TlCdSb, (010) slab, about 10 Å thick, with Na for the outermost Tl / DFT (r2SCAN) / calculated band gap Eg 0.9 eV
LaYSc2Pt4 [P4/mmm] / DFT (PBEsol) / density of states within about 0.4 eV of the Fermi energy 0.679 states/eV per atom
Fr5HF4 [I4/m], (001) surface, 12.3 Å film / HISS / ionisation energy 4.1 eV
RhCo3Al4 [P4/mmm] / SOGGA11 / density of states within about 0.4 eV of the Fermi energy 0.464 states/eV per atom
Zr2ZnAl [I4/mmm] / hybrid DFT (HSE06) / calculated band gap Eg 0.0 eV
Sc3RuRh2Ga3 [P-62m], (10-10) surface, 6.3 Å film / hybrid DFT (HSE06) / calculated band gap Eg 0.0 eV
BaBiO3 [R3], neutral missing barium atom (site 2 of 2), 30-atom cell / DFT (PBEsol) / average outward movement of the atoms coordinating the defect site 0.275 Å / greatest distance moved by any host atom 0.411 Å
GaAl4N5 [I4/m] / DFT (r2SCAN) / calculated band gap Eg 4.1 eV